Simulation summary

tetragonal CdKRbTe2 (I-4m2, No. 119)
functional: DFT-PBEsol
elastic tensor component C13: 8.46 GPa
elastic tensor component C33: 25.18 GPa
elastic tensor component C44: 1.77 GPa
VRH Poisson's ratio: 0.364
polycrystalline longitudinal elastic wave velocity vl: 2.244 km/s
shear sound speed (polycrystalline): 1.038 km/s

trigonal ordered Sc0.25Ga0.25Al0.5N (P3m1, No. 156)
functional: DFT-PBEsol
elastic tensor component C13: 113.3 GPa
elastic tensor component C33: 297.4 GPa
elastic tensor component C44: 60.35 GPa
VRH Poisson's ratio: 0.307
polycrystalline longitudinal elastic wave velocity vl: 8.405 km/s
shear sound speed (polycrystalline): 4.434 km/s

rhombohedral Ca2OS (R-3m, No. 166)
functional: optB88-vdW
elastic tensor component C13: 44.50 GPa
elastic tensor component C33: 147.6 GPa
elastic tensor component C44: 60.14 GPa
VRH Poisson's ratio: 0.234
polycrystalline longitudinal elastic wave velocity vl: 7.084 km/s
shear sound speed (polycrystalline): 4.176 km/s

Al2NP (P-4m2)
functional: DFT-HSE06
elastic tensor component C13: 104.9 GPa
elastic tensor component C33: 154.4 GPa
elastic tensor component C44: 82.66 GPa
VRH Poisson's ratio: 0.278
empirically estimated Vickers hardness: 10.54 GPa
polycrystalline longitudinal elastic wave velocity vl: 8.984 km/s

RbCsZn2As2 (P-3m1)
functional: DFT-HSE06
elastic tensor component C13: 7.64 GPa
elastic tensor component C33: 48.31 GPa
elastic tensor component C44: 13.88 GPa
VRH Poisson's ratio: 0.216
polycrystalline longitudinal elastic wave velocity vl: 3.667 km/s
shear sound speed (polycrystalline): 2.208 km/s

trigonal AlGa4InN6 (P3m1, No. 156)
functional: DFT-PBEsol
elastic tensor component C13: 93.62 GPa
elastic tensor component C33: 364.8 GPa
elastic tensor component C44: 77.21 GPa
VRH Poisson's ratio: 0.276
empirically estimated Vickers hardness: 14.17 GPa
polycrystalline longitudinal elastic wave velocity vl: 7.173 km/s

tetragonal AlRh2W (P4/mmm, No. 123)
functional: DFT-HSE06
elastic tensor component C13: 177.0 GPa
elastic tensor component C33: 429.1 GPa
elastic tensor component C44: 183.8 GPa
VRH Poisson's ratio: 0.251
polycrystalline longitudinal elastic wave velocity vl: 6.243 km/s
shear sound speed (polycrystalline): 3.602 km/s

tetragonal AuScBa2O4 (P4/mmm, No. 123)
functional: DFT (LDA)
elastic tensor component C13: 52.93 GPa
elastic tensor component C33: 258.8 GPa
elastic tensor component C44: 12.19 GPa
VRH Poisson's ratio: 0.347

CaMgTe2 (R-3m)
functional: DFT-r2SCAN
elastic tensor component C13: 27.60 GPa
elastic tensor component C33: 81.09 GPa
elastic tensor component C44: 28.94 GPa
VRH Poisson's ratio: 0.248
polycrystalline longitudinal elastic wave velocity vl: 4.236 km/s
shear sound speed (polycrystalline): 2.451 km/s

tetragonal NaRbSe (P4/nmm, No. 129)
functional: DFT-PBEsol
elastic tensor component C13: 16.04 GPa
elastic tensor component C33: 32.50 GPa
elastic tensor component C44: 10.11 GPa
VRH Poisson's ratio: 0.274
polycrystalline longitudinal elastic wave velocity vl: 3.246 km/s
shear sound speed (polycrystalline): 1.810 km/s

MgCd2HgS4 (I-42m)
functional: DFT-PBEsol
elastic tensor component C13: 53.73 GPa
elastic tensor component C33: 73.62 GPa
elastic tensor component C44: 25.64 GPa
VRH Poisson's ratio: 0.369
polycrystalline longitudinal elastic wave velocity vl: 4.093 km/s
shear sound speed (polycrystalline): 1.865 km/s

rhombohedral GaPd2La (R-3m, No. 166)
functional: DFT-PBEsol
elastic tensor component C13: 68.51 GPa
elastic tensor component C33: 114.3 GPa
elastic tensor component C44: 24.60 GPa
VRH Poisson's ratio: 0.350
polycrystalline longitudinal elastic wave velocity vl: 3.956 km/s
shear sound speed (polycrystalline): 1.901 km/s

rhombohedral Sr2TeI2 (R-3m, No. 166)
functional: optB88-vdW
elastic tensor component C13: 10.44 GPa
elastic tensor component C33: 22.51 GPa
elastic tensor component C44: 7.53 GPa
VRH Poisson's ratio: 0.273

trigonal Hf3S4Se2 (P3m1, No. 156)
functional: rVV10
elastic tensor component C13: 11.06 GPa
elastic tensor component C33: 42.64 GPa
elastic tensor component C44: 10.21 GPa
VRH Poisson's ratio: 0.236

tetragonal Au2Y (I4/mmm, No. 139)
functional: DFT-PBEsol
elastic tensor component C13: 86.40 GPa
elastic tensor component C33: 223.0 GPa
elastic tensor component C44: 39.12 GPa
VRH Poisson's ratio: 0.335
polycrystalline longitudinal elastic wave velocity vl: 3.605 km/s
shear sound speed (polycrystalline): 1.795 km/s

tetragonal GaAgMg2Te4 (I-42m, No. 121)
functional: DFT (LDA)
elastic tensor component C13: 38.90 GPa
elastic tensor component C33: 57.65 GPa
elastic tensor component C44: 18.83 GPa
VRH Poisson's ratio: 0.354
polycrystalline longitudinal elastic wave velocity vl: 3.613 km/s
shear sound speed (polycrystalline): 1.715 km/s

hexagonal ZnBaGe (P-6m2, No. 187)
functional: DFT-PBEsol
elastic tensor component C13: 20.54 GPa
elastic tensor component C33: 77.46 GPa
elastic tensor component C44: 27.36 GPa
direction-averaged Drude plasma frequency: 1.524 eV
intraband plasma frequency ωp (E ∥ ab): 1.729 eV
bare c-axis plasma frequency ωp,c: 0.992 eV

trigonal Ta2PbBa3O9 (P-3m1, No. 164)
functional: DFT-PBEsol
elastic tensor component C13: 71.68 GPa
elastic tensor component C33: 125.9 GPa
elastic tensor component C44: 41.15 GPa
VRH Poisson's ratio: 0.301
polycrystalline longitudinal elastic wave velocity vl: 4.570 km/s
shear sound speed (polycrystalline): 2.438 km/s

trigonal ordered Ge0.375Si0.625C (P3m1, No. 156)
functional: DFT-PBEsol
elastic tensor component C13: 57.13 GPa
elastic tensor component C33: 512.4 GPa
elastic tensor component C44: 146.7 GPa
VRH Poisson's ratio: 0.176
empirically estimated Vickers hardness: 25.93 GPa
polycrystalline longitudinal elastic wave velocity vl: 10.06 km/s

trigonal Zn3CdMg2O6 (P3m1, No. 156)
functional: DFT-PBEsol
elastic tensor component C13: 107.7 GPa
elastic tensor component C33: 298.8 GPa
elastic tensor component C44: 63.03 GPa
VRH Poisson's ratio: 0.312
polycrystalline longitudinal elastic wave velocity vl: 6.526 km/s
shear sound speed (polycrystalline): 3.412 km/s

SrMoF6 (I4/m)
functional: DFT-PBEsol
elastic tensor component C13: 6.70 GPa
elastic tensor component C33: 136.8 GPa
elastic tensor component C44: 5.31 GPa
max. atomic spin moment ms: 1.234 Bohr magnetons
VRH Poisson's ratio: 0.300

tetragonal Zn2CuNb (P4/mmm, No. 123)
functional: DFT-HSE06
elastic tensor component C13: 100.8 GPa
elastic tensor component C33: 162.0 GPa
elastic tensor component C44: 105.8 GPa
VRH Poisson's ratio: 0.286
polycrystalline longitudinal elastic wave velocity vl: 5.119 km/s
shear sound speed (polycrystalline): 2.803 km/s

AuPt2 (P-3m1)
functional: DFT-PBEsol
elastic tensor component C13: 190.4 GPa
elastic tensor component C33: 336.7 GPa
elastic tensor component C44: 31.92 GPa
VRH Poisson's ratio: 0.400
polycrystalline longitudinal elastic wave velocity vl: 3.908 km/s
shear sound speed (polycrystalline): 1.595 km/s

tetragonal ordered Ga0.25Al0.75Sb (P-4m2, No. 115)
functional: DFT-PBEsol
elastic tensor component C13: 39.81 GPa
elastic tensor component C33: 80.37 GPa
elastic tensor component C44: 37.25 GPa
VRH Poisson's ratio: 0.268
empirically estimated Vickers hardness: 4.443 GPa
polycrystalline longitudinal elastic wave velocity vl: 4.519 km/s

trigonal Ni2AlFe3 (P3m1, No. 156)
functional: DFT-PBEsol
remark: doubtful
elastic tensor component C13: 92.69 GPa
elastic tensor component C33: 405.8 GPa
elastic tensor component C44: 97.03 GPa
max. atomic spin moment ms: 1.570 Bohr magnetons
VRH Poisson's ratio: 0.253
polycrystalline longitudinal elastic wave velocity vl: 6.561 km/s

rhombohedral BaNa4P2 (R-3m, No. 166)
functional: DFT-PBEsol
elastic tensor component C13: 14.83 GPa
elastic tensor component C33: 48.58 GPa
elastic tensor component C44: 16.81 GPa
VRH Poisson's ratio: 0.245
polycrystalline longitudinal elastic wave velocity vl: 4.495 km/s
shear sound speed (polycrystalline): 2.613 km/s

tetragonal Co2RuW (P4/mmm, No. 123)
functional: HSE12s
elastic tensor component C13: 208.6 GPa
elastic tensor component C33: 531.6 GPa
elastic tensor component C44: 235.2 GPa
VRH Poisson's ratio: 0.251
polycrystalline longitudinal elastic wave velocity vl: 6.475 km/s
shear sound speed (polycrystalline): 3.736 km/s

tetragonal ordered Mg0.5Cd0.5SiP2 (I-4, No. 82)
functional: DFT-r2SCAN
elastic tensor component C13: 66.82 GPa
elastic tensor component C33: 101.6 GPa
elastic tensor component C44: 57.18 GPa
VRH Poisson's ratio: 0.287
polycrystalline longitudinal elastic wave velocity vl: 6.599 km/s
shear sound speed (polycrystalline): 3.608 km/s

TaAu2Cu (P4/mmm)
functional: DFT-PBEsol
elastic tensor component C13: 179.7 GPa
elastic tensor component C33: 209.0 GPa
elastic tensor component C44: 111.2 GPa
VRH Poisson's ratio: 0.368
polycrystalline longitudinal elastic wave velocity vl: 3.946 km/s
shear sound speed (polycrystalline): 1.804 km/s

Pb3SnO6 (R-3)
functional: DFT-PBEsol
elastic tensor component C13: 56.76 GPa
elastic tensor component C33: 157.1 GPa
elastic tensor component C44: 51.20 GPa
VRH Poisson's ratio: 0.294
polycrystalline longitudinal elastic wave velocity vl: 4.227 km/s
shear sound speed (polycrystalline): 2.284 km/s

rhombohedral ordered Ge0.3Si0.7 (R3m, No. 160)
functional: DFT-PBEsol
elastic tensor component C13: 38.49 GPa
elastic tensor component C33: 180.0 GPa
elastic tensor component C44: 52.91 GPa
VRH Poisson's ratio: 0.222
empirically estimated Vickers hardness: 8.876 GPa
polycrystalline longitudinal elastic wave velocity vl: 7.048 km/s

tetragonal SnNi2In (P4/mmm, No. 123)
functional: DFT-HSE06
elastic tensor component C13: 110.7 GPa
elastic tensor component C33: 174.4 GPa
elastic tensor component C44: 43.83 GPa
VRH Poisson's ratio: 0.367
polycrystalline longitudinal elastic wave velocity vl: 4.338 km/s
shear sound speed (polycrystalline): 1.990 km/s